First-principles data

r2SCAN meta-GGA gives orthorhombic Li₂La₂Si₃ [Cmcm, orthorhombic] a formation energy per atom of -0.69 eV/atom.